DFT results

P-3m1 ZrSe2(0001) on R-3m RbLaO2(0001)
functional: r2SCAN+rVV10 with HSE06 band edges
valence band lineup (film measured from the substrate): 0.201 eV
conduction band lineup (film measured from the substrate): -3.70 eV

Fm-3m LuS(100) on Imma Zn2SnO4(001) [spinel (100)]
functional: r2SCAN+rVV10
remark: this method failed a lab check: work of separation
work per unit area to separate the interface into two free surfaces: 3.03 J/m²

orthorhombic Si2N2O(100)/wurtzite-derived Zn2PN3(100) heterojunction, lattice match 2
functional: r2SCAN+rVV10 with HSE06 band edges
valence band lineup (film measured from the substrate): -1.22 eV
conduction band lineup (film measured from the substrate): 1.22 eV

4H-SiC channel with an a-Sc0.7Y0.3O1.5 dielectric
functional: dielectric-dependent PBE0
remark: a learned potential made the glass
computed band gap of the dielectric: 5.82 eV

cubic BaF2(111) grown on orthorhombic RuSb2(010), lattice match 3
functional: r2SCAN+rVV10
work per unit area to separate the interface into two free surfaces: 0.216 J/m²
shortest nearest-neighbor distance across the interface: 2.16 angstrom
interfacial dipole energy: -1.08 eV

hexagonal Mg(0001) grown on rhombohedral Y2C(0001)
functional: r2SCAN+rVV10
work per unit area to separate the interface into two free surfaces: 1.70 J/m²
shortest nearest-neighbor distance across the interface: 3.23 angstrom
work function of the film minus that of the substrate: -0.124 eV

cubic K2Se(111)/palmierite-type Ba3P2O8(0001) heterojunction
functional: r2SCAN+rVV10 with HSE06 band edges
valence band lineup (film measured from the substrate): 2.18 eV
conduction band lineup (film measured from the substrate): -1.91 eV

fcc Pt(100) contact to tetragonal BiOCl(001), lattice match 2
functional: r2SCAN+rVV10 with HSE06 band edges
remark: this method failed a lab check: a barrier's change between two metals on one substrate
Schottky barrier height for electrons: 0.0247 eV
Schottky barrier height for holes: 3.34 eV

fcc Pt(111) grown on hexagonal Ti2InN(0001), lattice match 2
functional: r2SCAN+rVV10
work per unit area to separate the interface into two free surfaces: 6.14 J/m²
shortest nearest-neighbor distance across the interface: 2.43 angstrom
work function of the film minus that of the substrate: 0.937 eV

β-Ga1.75Al0.25O3/β-Al1.25In0.5Ga0.25O3 heterostructure on a (010) β-Al1.25In0.5Ga0.25O3 substrate
functional: a dielectric-dependent hybrid + SOC
conduction band lineup (second layer measured from the first layer): 0.205 eV
computed band gap Eg of the first layer: 5.20 eV
computed band gap Eg of the second layer: 5.59 eV

Ge0.75Si0.25/Ge0.25Si0.75 heterostructure on a (001) Si0.5Ge0.5 substrate
functional: HSE06 + SOC
conduction band lineup (second layer measured from the first layer): -0.385 eV
valence band lineup (first layer measured from the second layer): 0.406 eV
computed band gap Eg of the first layer: 0.848 eV
computed band gap Eg of the second layer: 0.869 eV

single-layer MoTe2 in contact with Ru(0001)
functional: r2SCAN+rVV10
unrelaxed separation energy per unit area: 1.62 J/m²
vertical distance between the monolayer and the surface: 2.50 angstrom
contact work function: 5.19 eV
vacuum level shift on adding the 2D layer: -0.825 eV